When In substituting for Ni in Ni in Fm-3m (1 in 27) is calculated with HSE06 (remark: doubtful: it includes the strain energy of another functional's geometry), the substitution energy is -1.2 eV.

We ran HSE06 on a sheet of RuTlOCl4 and found that its density of states N(E) averaged over approximately E$_{F}$ ± 0.4 eV is 0.310 states/eV per atom.

We ran r2SCAN on the (10$\bar{1}$0) surface of CuYZn in P$\bar{6}$2m (thickness t = 12.2 Å) and found that its work function φ is 3.2 eV.

We ran EAM (force field) on Co$_{7}$Ta$_{6}$ mu phase and found that its elastic stiffness c44 is 33.48 GPa, its ν$_{H}$ is 0.364, its isotropic aggregate V$_{P}$ is 4.168 km/s, its polycrystalline shear wave velocity is 1.925 km/s and its Debye temperature Θ$_{D}$ from the average sound velocity is 268.0 K.

When the neutral O interstitial (O$_{i}$) in F$_{5}$LaZn in C2/c (28-atom simulation cell, with respect to the elemental phases) is calculated with r²SCAN+D3(BJ), the energy of formation is 2.3 eV.

When a (11$\bar{2}$0)-cut slab of AlAuTi (approx. thickness 11 Å, In instead of the outermost Al) is calculated with v2-sregTM, the work function φ is 4.5 eV.

We ran HSE06 on As substituting for Se (site 4 of 8) in Cd4HgZn3Se8 in P3m1 (1 in 24) (remark: doubtful: a missing or small moment may come from starting with too little spin, or none) and found that its calculated maximum gap around the Fermi energy is 1.053 eV, its total magnetization of the cell is 0.000 μ_B and its largest local spin magnetic moment μ$_{spin}$ is 0.001 μ_B.

We ran r2SCAN on a Sb-on-Ti substitution (Sb$_{Ti}$) in Ag$_{2}$Li$_{2}$S$_{4}$Ti in I$\bar{4}$2m (1 out of 4) and found that its total magnetization of the cell is 1 μ_B and its largest local spin magnetic moment μ$_{spin}$ is 0.150 μ_B.

We ran r²SCAN+SOC on Hf substituting for Zr (14-fold site) in Zr5Al2Sn in Fmmm (1 in 20) and found that its density of states N(E) averaged over approximately E$_{F}$ ± 0.4 eV is 1.099 states/eV per atom.

We ran HSE06 on a Mn-on-Ti substitution (Mn$_{Ti}$) in calcite-type BO$_{3}$Ti (1 out of 8) and found that its density of states N(E) averaged over approximately E$_{F}$ ± 0.4 eV is 0.003 states/eV per atom, its total magnetization of the cell is 11 μ_B and its largest local spin magnetic moment μ$_{spin}$ is 4.484 μ_B.

When the (11$\bar{2}$0) surface of CNTaTi in R3m (thickness t = 9.2 Å) is calculated with PBEsol, the surface energy σ is 3.2 J/m².

We ran MS-B86bl on a neutral Pd vacancy in Ba2PdSn3 in Fmmm (24-atom cell, from the pure elements) (remark: doubtful: it includes the strain energy of another functional's geometry) and found that its energy of formation is 1.4 eV.

When neutral Al on the Ru site (Al$_{Ru}$) in Al$_{2}$PtRu in P4/mmm (32-atom simulation cell, with respect to the elemental phases) is calculated with r²SCAN+SOC (remark: doubtful: it includes the strain energy of another functional's geometry), the energy of formation is 2.3 eV.

When a neutral Rh-on-Ga antisite in MnRh2Ga4 in P4/mmm (28-atom cell) is calculated with r2SCAN (remark: doubtful), the total magnetization of the cell is 1.067 μ_B.

We ran r²SCAN+rVV10 on the (010) surface of Ca2MnBiO6 in C2/m (8.3 Å film) (remark: not the ground state) and found that its work function φ is 5.0 eV.

When ordered Si$_{0.25}$Ge$_{0.75}$S in C2 is calculated with LDA (remark: doubtful: it includes the strain energy of another functional's geometry), the ΔE$_{f}$ is -0.3 eV atom⁻¹.